β-Si₃N₄ (0001) facet functionalized with NH₂ at 6.0/nm² and NH at 6.0/nm², N atom (in C7H14HfN3; bonded to 2 H, N and Hf; donating an H bond to N) of the adsorbed product of the step N-Hf(C5H5)(NMe2)2* + N2H4 → N-Hf(C5H5)(NMe2)(NHNH2)* + HNMe2 (earlier: HfCp(NMe2)3 binds at N-H and loses NMe2 as HNMe2), coverage 0.67 per nm²
functional: r²SCAN+rVV10
remark: the product may have lower forms
bonded N–H distance: 1.02 Å
N–N bond length: 1.43 Å
bonded N–Hf distance: 2.27 Å
hydrogen-bond distance from the donated H to the N acceptor: 2.19 Å
height z (z = 0 at the top heavy atom of the adsorbate-free surface): 1.9 Å